MgGeN2 in I-42d | HSE06 | complexity factor of the holes in HSE06: 1.1 | hole mass in HSE06, in the lightest direction: 0.68 mₑ | hole mass in HSE06, in the heaviest direction: 1.22 mₑ | least vertical distance from the holes' band to the next, near its edge, in HSE06: 0.11 eV | assured complexity factor of the holes in HSE06: 1.1 | assured density-of-states mass of the holes in HSE06: 1.05 mₑ